Calculated properties

crystal; symmetry; theory; mean atomic volume [A^3/atom]
HfCuGeSi; P4/nmm; SevenNet-0 (machine-learned potential); 15.8
Ag2CuSnSe4; I-42m; SevenNet-l3i5 (machine-learned potential); 26.4